Calculated properties

Compound	Symmetry	Case	Theory	Atomic volume [Å³ per atom]
tetragonal GeSi$_{3}$O$_{8}$	P$\bar{4}$, tetragonal	-	GGA-PBEsol	15
tetragonal Au$_{2}$HgSiTe$_{4}$	I$\bar{4}$2m, tetragonal	-	GGA-PBEsol	30
orthorhombic ZrRhPdAu	Pmmm, orthorhombic	uniaxial strain ε = +1.6% along [010]	HSE	16
WPtRu	P4/nmm	-	GAM	15
orthorhombic TiTaNb$_{2}$	Pmmm, orthorhombic	-	GGA-PBEsol	17
orthorhombic Hg$_{3}$ZnTe$_{4}$	Amm2, orthorhombic	under 1 GPa pressure	GGA-PBEsol	32
rhombohedral Y$_{2}$Sc$_{2}$AlN$_{5}$	R3m, rhombohedral	-	PET-OMAD-S+D3(BJ) (machine-learned potential)	12
Sc2InGaO6	P-3m1	at 3 GPa	HSE	12
tetragonal MgZn$_{3}$O$_{4}$	I4/mmm, tetragonal	-	GGA-PBEsol	10
Zn3ScS4	Cmmm	-	rev-vdW-DF2	17
orthorhombic RuIr$_{2}$	Cmcm, orthorhombic	-	r2SCAN-L	14
tetragonal TiAu$_{4}$	I4/m, tetragonal	+0.8% isotropic strain within the (110) plane	r²SCAN	17
monoclinic AlInGaBAs$_{4}$	Pm, monoclinic	-	PET-OMat-S (machine-learned potential)	22
Ni2Al	Fd-3m	-	r²SCAN	12
MgCd4S5	R3m	-	PBE0	25
orthorhombic HfTi$_{2}$SiO$_{8}$	Cmm2, orthorhombic	-	r2SCAN+D3(BJ)-ATM	10